Simulation summary

crystal; space group; case; method; remark; specific surface energy [J m-2]
Pd2LaAs2(100) surface; I4/mmm; 10.6 Å film; r²SCAN+SOC; doubtful: it includes the strain energy of another functional's geometry; 1.10